DFT results

r²SCAN gives AlB6Fe6 (Cmmm) (element: Al) a surface energy γ of the lowest-energy face in its most stable termination of 2.06 J m⁻², a Φ (lowest-energy face, lowest-energy termination) of 4.05 eV and a top-view Al coverage of the most stable facet of 89 %.
HSE gives YBiOS2 (P4/nmm) a computed direct gap Eg^dir of 1.14 eV and a computed band gap including spin-orbit coupling of 0.52 eV.
r²SCAN gives LuOSi (R-3m) a net magnetic moment μ of 0.00 Bohr magnetons per atom.
r²SCAN gives the (201) face of In4Pt2Sc5 (Pbam) a γ_surf of 1.42 J m⁻².
r²SCAN gives CsN3Zr2 (P-3m1) a crystal density of 6.32 g/cm³, an energy above the lowest-energy combination of other phases of -3 meV per atom and a cohesion energy of 5.83 eV per atom.
r2SCAN+U predicts that PtRuCl6 (Fdd2) has a crystal density of 4.51 g/cm³.
r2SCAN+rVV10 predicts that CdIn4Li4S6Se4Zn (C2) has a crystal density of 4.13 g/cm³, an energy above the lowest-energy combination of other phases of 11 meV per atom and a cohesion energy of 3.50 eV per atom.
DD-r2SCANH gives Ca3Mg5S8 (R-3m) a DD-r²SCANH direct–fundamental gap difference Eg,dir − Eg of 0.00 eV.